Ca6N2SbAs in Fm-3m; HSE06@PBE; calculated lowest direct bandgap: 1.566 eV
SrCd2As2 in P-3m1; hybrid DFT (HSE06); calculated lowest direct bandgap: 0.867 eV
B1 lithium chloride; HSE06@PBE; calculated lowest direct bandgap: 7.549 eV; vs expt.: band gap 9.5 eV (rock-salt, approximate)
SrMgHfZrO6 in Pmm2, at 2 GPa; vdW-DF-cx; calculated lowest direct bandgap: 3.335 eV
PbCrO4 in Pnma; PBEsol+U; calculated lowest direct bandgap: 2.220 eV; vs expt.: PbCrO4 (P21/c): band gap 2.3 eV
ordered Cd0.6Zn0.4S0.6Se0.4 in R3m, -1.5% uniaxial strain parallel to [1-100]; DFT (LDA); calculated lowest direct bandgap: 1.074 eV
cesium hexafluoroniobate(V) in R-3, -1% uniaxial strain parallel to [0001]; HSE06@PBE; calculated lowest direct bandgap: 8.319 eV
CuAu-ordered GaAs0.5P0.5; PBE0@PBE; calculated lowest direct bandgap: 2.263 eV; vs expt.: GaAs0.5P0.5 (alloy, F-43m): smallest direct gap 2.04 eV (polycrystal, 1e+17 carriers per cm³, 300 K, electroreflectance)
Be3ZnO4 in I-42m, +1.5% biaxial strain parallel to (001), zero out-of-plane strain; PBE0@PBE; calculated lowest direct bandgap: 6.880 eV
InGaAlN3 in P3m1; PW91; calculated lowest direct bandgap: 0.729 eV
silver antimony diselenide in P3m1, at 6 gigapascals; hybrid DFT (HSE06); calculated lowest direct bandgap: 0.642 eV
Ba2ZrSi2O8 in P4bm; DFT (LDA); calculated lowest direct bandgap: 4.324 eV